Crystal  Space group  Case  Method  Remark  Classical capture barrier from the configuration-coordinate curves (electron capture at charge 0) [eV]
zinc telluride  F$\bar{4}$3m, #216  Zn-site vacancy, net spin moment: 0 μB for charge 0, 1 μB for charge -1  DD-r2SCAN  the spin is unsure; one vibration describes it poorly; such barriers missed their lab check, and real ones can be far lower  0.20